Simulation summary

monoclinic HfO2 (space group P21/c), Ba on Hf's site next to F on O's site, on the O site with 3 Hf neighbours at a mean 2.08 Å, net spin 1 μB at charge 0 and 0 μB at charge -1; DD-r2SCAN (remark: one charge is never the lowest (negative U); such values missed their lab check); emission FWHM at 0 K for electron capture in charge state 0 0.55 eV